Calculated properties

SrSbO3 [C2/m] was studied in mBJ, where its median optical excitation energy equals 6.789 eV.
stannite Cu2HgSnSe4 ((001) biaxial strain, ε = -2%) was studied in PBEsol, where its strain energy equals 3.804 meV/atom and its mean in-plane stress σ∥ (positive = tensile) equals -1.229 GPa.
Within PET-MAD-S 1.6 (machine-learned potential), TaMo2N3 [R32] (remark: without LO-TO splitting) is found to have a highest optical phonon frequency at Γ of 479 cm-1.
Within PBEsol+D3(BJ), In6P2AsSb3 [No. 156] is found to have a volume per atom of 29.9 Å^3/atom.
Within DD-RSH-CAM, Y2TaNbO8 [No. 3] (lattice fixed to that of In2TaNbO8) is found to have a photon energy at which the absorption coefficient reaches 10 μm⁻¹ of 6.902 eV, an optical reflectance for 589 nm light of 11.13 %, a n(589 nm) of 2.001, an extinction coefficient κ (λ = 589 nm) of 0.000, a n(193 nm) of 2.459 and an extinction coefficient κ (λ = 193 nm) of 0.000.
Within r²SCAN, Nb4Ru5Cu [C2/m] is found to have a K0 of 241 GPa.
LiZrPdAl [No. 215] was studied in r²SCAN, where its theoretical Eg equals 0.00 eV.
Pd5Al [Pmmn] was studied in PBEsol, where its volume per atom equals 14.3 Å^3/atom.
C4H10Se [No. 1] was studied in r2SCAN+D3(BJ), where its theoretical Eg equals 3.89 eV.
Within HSE06, ordered SrTe0.25Se0.75 [No. 139] is found to have a density ρ of 4.558 g/cc, a ⟨dNN⟩ of 3.159 Å, a lattice parameter along the a axis of 6.392 Å and a c-axis length of 25.50 Å.
Within PBEsol, ZnIn4P4Se [No. 160] ((0001) biaxial strain, ε = +2.4%) is found to have a theoretical Eg of 0.39 eV.
Within PBEsol, TiMo3Si8 [No. 6] is found to have an E_f of -0.53 eV atom⁻¹.